Task: estimate the HSE06 on r²SCAN+rVV10 geometries result for TiO₂ (anatase, 12 f.u.) with 1 of the Ti sites occupied by Sr and 1 of the O sites vacant (lowest-energy configuration found, zero stress) (remark: the same calculation in r2SCAN+rVV10 missed its lab check; the rutile cell is probably only metastable; the rutile cell is partly reconstructed; the rutile cell can't hold a distortion that may lower it; the anatase cell is partly reconstructed; these methods wrongly put other TiO2 phases below rutile).
Answer: energy difference ΔE relative to the rutile structure -81.8 meV per formula unit

Task: estimate the DFT-LDA result for (In, Ta) co-doped TiO₂ in the α-PbO₂ structure (1 In and 1 Ta on Ti sites per 16 f.u.) (lowest-energy configuration found, zero stress) (remark: the same calculation in r2SCAN+rVV10 missed its lab check; the rutile cell can't hold a distortion that may lower it; these methods wrongly put other TiO2 phases below rutile; the α-PbO2-type cell's phonons weren't tested).
Answer: energy difference ΔE relative to the rutile structure -37.1 meV per formula unit